Computed values

r2SCAN run on ruthenium (Ru) (Fm-3m), uniaxial tension along [100] superimposed on a constant hydrostatic pressure of 4 GPa, other stress components relaxed, stress and strain relative to the hydrostatic state (remark: past the first instability in r2SCAN) finished: d_min(Ru–Ru) at peak stress (neighbor pairs of the unstrained lattice) = 2.53 Å, maximum Ru-Ru distance at maximum stress among pairs that are neighbors at zero strain = 2.92 Å